DFT results

α-cristobalite SiO$_{2}$(101) surface with 4.9 single silanol groups per nm², surface O atom (bonded to Si, and to Sb of the adsorbate; 0.3 Å below the adsorbate-free surface's top heavy atom) beside the adsorbed product of the step O-SbCl2* + H2S → O-SbCl(SH)* + HCl (earlier: SbCl3 binds at O-H and loses Cl as HCl), adsorbed at a surface density of 0.61 × 10¹⁴ per cm²; r²SCAN+rVV10 (remark: the product may have lower forms); O–Si bond length: 1.61 Å; substrate–adsorbate bond distance d(O–Sb): 1.96 Å